beta-gallium oxyhydroxide by r²SCAN => rms vibrational amplitude of Ga in the a direction at 298 K 0.056 Å, rms displacement of Ga along the b axis at 298 K 0.065 Å, rms displacement of Ga along c at 298 K 0.062 Å, rms vibrational amplitude of O in the a direction at 298 K 0.067 Å, rms displacement of O along the b axis at 298 K 0.067 Å, rms displacement of O along c at 298 K 0.067 Å
Cs3NaMo2O8 in P-3m1 by r²SCAN => rms displacement of Cs along c at 298 K 0.134 Å, square root of the mean-square displacement (MSD) of Cs along an axis normal to c at 298 K 0.162 Å, rms displacement of Na along c at 298 K 0.170 Å, square root of the mean-square displacement (MSD) of Na along an axis normal to c at 298 K 0.153 Å, rms displacement of Mo along c at 298 K 0.117 Å, square root of the mean-square displacement (MSD) of Mo along an axis normal to c at 298 K 0.132 Å
triclinic BiInTa$_{2}$O$_{8}$ in No. 2 by r²SCAN => rms vibrational amplitude of Ta in the a direction at 298 K 0.058 Å, rms displacement of Ta along the b axis at 298 K 0.061 Å, rms displacement of Ta along c at 298 K 0.059 Å, rms vibrational amplitude of O in the a direction at 298 K 0.080 Å, rms displacement of O along the b axis at 298 K 0.082 Å, rms displacement of O along c at 298 K 0.084 Å
monoclinic GdBi$_{2}$AuO$_{6}$ in No. 10 by r²SCAN => rms vibrational amplitude of Gd in the a direction at 298 K 0.080 Å, rms displacement of Gd along the b axis at 298 K 0.073 Å, rms displacement of Gd along c at 298 K 0.080 Å, rms vibrational amplitude of Bi in the a direction at 298 K 0.081 Å, rms displacement of Bi along the b axis at 298 K 0.080 Å, rms displacement of Bi along c at 298 K 0.071 Å
trigonal Mg$_{2}$Ga$_{2}$Te$_{5}$ in No. 164 by r2SCAN+rVV10 => rms displacement of Mg along c at 298 K 0.141 Å, square root of the mean-square displacement (MSD) of Mg along an axis normal to c at 298 K 0.144 Å, rms displacement of Ga along c at 298 K 0.124 Å, square root of the mean-square displacement (MSD) of Ga along an axis normal to c at 298 K 0.120 Å, rms displacement of Te along c at 298 K 0.118 Å, square root of the mean-square displacement (MSD) of Te along an axis normal to c at 298 K 0.123 Å
triclinic In$_{2}$SiS$_{3}$ in No. 2 by r2SCAN+rVV10 => rms vibrational amplitude of In in the a direction at 298 K 0.197 Å, rms displacement of In along the b axis at 298 K 0.179 Å, rms displacement of In along c at 298 K 0.207 Å, rms vibrational amplitude of Si in the a direction at 298 K 0.129 Å, rms displacement of Si along the b axis at 298 K 0.134 Å, rms displacement of Si along c at 298 K 0.116 Å
hexagonal Pb$_{2}$(BO$_{3}$)F in No. 176 by r²SCAN => rms displacement of Pb along c at 298 K 0.104 Å, square root of the mean-square displacement (MSD) of Pb along an axis normal to c at 298 K 0.113 Å, rms displacement of B along c at 298 K 0.104 Å, square root of the mean-square displacement (MSD) of B along an axis normal to c at 298 K 0.104 Å, rms displacement of O along c at 298 K 0.119 Å, square root of the mean-square displacement (MSD) of O along an axis normal to c at 298 K 0.129 Å
rhombohedral BaNiCr$_{2}$O$_{8}$ in No. 148 by r2SCAN+U => rms displacement of Ba along c at 298 K 0.116 Å, square root of the mean-square displacement (MSD) of Ba along an axis normal to c at 298 K 0.098 Å, rms displacement of Ni along c at 298 K 0.090 Å, square root of the mean-square displacement (MSD) of Ni along an axis normal to c at 298 K 0.077 Å, rms displacement of Cr along c at 298 K 0.084 Å, square root of the mean-square displacement (MSD) of Cr along an axis normal to c at 298 K 0.075 Å
tetragonal CdIn$_{2}$SiAs$_{4}$ in No. 121 by r2SCAN+rVV10 => rms displacement of As along c at 298 K 0.102 Å, square root of the mean-square displacement (MSD) of As along an axis normal to c at 298 K 0.098 Å
C3H5AgOS2 in P21/c by r2SCAN+rVV10 => rms vibrational amplitude of Ag in the a direction at 298 K 0.184 Å, rms displacement of Ag along the b axis at 298 K 0.165 Å, rms displacement of Ag along c at 298 K 0.173 Å, rms vibrational amplitude of H in the a direction at 298 K 0.248 Å, rms displacement of H along the b axis at 298 K 0.232 Å, rms displacement of H along c at 298 K 0.253 Å
Ba₂Cs₃Se₆U in C2/m by r2SCAN+rVV10 => rms vibrational amplitude of Cs in the a direction at 298 K 0.180 Å, rms displacement of Cs along the b axis at 298 K 0.160 Å, rms displacement of Cs along c at 298 K 0.150 Å, rms vibrational amplitude of Ba in the a direction at 298 K 0.106 Å, rms displacement of Ba along the b axis at 298 K 0.106 Å, rms displacement of Ba along c at 298 K 0.132 Å
Ba2GeO4 in P21/m by r²SCAN => rms vibrational amplitude of O in the a direction at 298 K 0.123 Å, rms displacement of O along the b axis at 298 K 0.161 Å, rms displacement of O along c at 298 K 0.122 Å